SevenNet-0 (machine-learned potential) gives a 2D slab of ZrPt2Se2S4 a mixing enthalpy ΔH_mix with respect to Zr3Se2S4 and Pt3Se2S4 in the same 2D structure of 33.71 meV per atom.